Simulation summary

bare Cu$_2$O(111) surface, ordered monolayer of the phosphonic acid C11H26NO3P (R-PO(OH)2 → RPO3H* + H*, R = 11-aminoundecyl, H* on a surface anion), 3.23 × 10¹⁴ molecules/cm², 1 per cell by optB88-vdW on rev-vdW-DF2 geometries (remark: not checked against measurements; a non-stoichiometric surface may be more stable; includes a rearrangement of the surface) -> monolayer formation energy per molecule from the uncoated substrate and the vapor (negative values favorable) -3.58 eV
substitutional W on the Ga site plus added F near the a-SiO$_2$/a-InGaZnO$_4$ heterointerface (interface model 2), at a depth of 6.8 Å in amorphous InGaZnO$_4$ from interface 1 by HSE (remark: one site in one model) -> net spin moment, q = +2 0.00 μB